Computed values

HSE06 ΔSCF on r2SCAN geometries predicts that an O_P-Cd_In pair in zinc blende InP (charge 0, atom: Cd with 3 P at 2.54 Å and 1 O at 2.69 Å, part of the defect) (remark: such values missed their lab check, which had only other elements; HSE06 may give another structure; one k-point can split like atoms by about 0.3 eV) has a Cd 3d core-level shift with respect to Cd_In in the -1 charge state of 0.77 eV.
r2SCAN predicts that an O atom (bonded to 3 In and 1 Zn; 3.14 Å from the defect) at interstitial H (charge +1; as a hydroxyl; nearest metals Ga at 2.3 Å, Ga at 2.6 Å, In at 2.7 Å, Zn at 3.2 Å and In at 3.2 Å) in a-In–Ga–Zn–O with cation ratio In:Ga:Zn = 4:1:1 (remark: not checked against measurements; a learned potential made the glass; without the cell's charged background, about 0.2 eV higher per unit of positive charge; with the core hole its sign may differ) has an initial-state contribution to the O 1s binding energy shift from the average over O atoms in the defect-free film of -0.08 eV and an O 1s binding energy shift in the initial-state approximation, relative to the same atom without the defect of 0.03 eV.
PBEsol on HSE06 geometries predicts that a Hᵢ-Be_C pair in cubic diamond (C) (charge 0, spin 1/2, about Cs symmetry, nucleus: C with 4 C at 1.50 to 1.56 Å, 1.5 Å from the atom with the most spin) (remark: probably depends on the cell's size) has an A_iso(¹³C) of -4.06 MHz, a dipolar ¹³C hyperfine coupling constant T (A∥ = a_iso + 2T) of 2.10 MHz and a N↑ − N↓ in the atom's Voronoi cell of 0.012 electrons.
HSE06 gives a Nᵢ-Ta_Hf pair in monoclinic HfO₂ (charge -3, spin 1/2, about C1 symmetry, nucleus: N with 1 Ta at 2.10 Å, 3 Hf at 2.12 to 2.23 Å and 1 O at 2.38 Å, part of the defect, 2.1 Å from the atom with the most spin) (remark: the sign means little, as η is near 1) a C_Q(¹⁴N) of -0.63 MHz and an asymmetry parameter η of 0.97.